{"compound": "RuAl", "space_group": "Pm-3m", "system": "V_Ru–Br complex, Br adjacent to 8 Al and 6 Ru", "method": "DFT (r2SCAN)", "energy quantum of the softest of the three localised bromine vibrations with the host held fixed [meV]": 11, "second-lowest of the three local vibrational mode energies of Br (host atoms fixed) [meV]": 11, "highest vibrational mode energy ħω of Br (host atoms fixed) [meV]": 11}
{"compound": "PtAl2", "space_group": "Fm-3m", "system": "Br interstitial, most stable configuration, Br on the site of a displaced Pt atom, 8 Al and 1 Pt neighboring Br, host Pt left off lattice positions", "method": "DFT (r2SCAN)", "energy quantum of the softest of the three localised bromine vibrations with the host held fixed [meV]": 11, "second-lowest of the three local vibrational mode energies of Br (host atoms fixed) [meV]": 11, "highest vibrational mode energy ħω of Br (host atoms fixed) [meV]": 16}